rev-vdW-DF2 predicts that Ru(CH3C(O)CHC(CH2)O)(acac)2 adsorbed on Ru(0001) (acac: acetylacetonate) (remark: close to its periodic image, so may depend on the cell's size) has a net adsorbate charge (Bader partitioning of the electron density) of -1.74 e, an adsorption-induced work function shift Δφ for a surface area of 1.59 nm² per adsorbate of -1.51 eV and an upper end of the adsorbate's harmonic vibrational spectrum of 3097 cm^-1.